Compound; Symmetry; Functional; Remark; E_mix (ref. La₅Bi₄Sb and Y₅Bi₄Sb, both Immm) [meV atom⁻¹]
La₂Y₃Bi₄Sb; Imm2, orthorhombic; WC; doubtful: it includes the strain energy of another functional's geometry; 16.74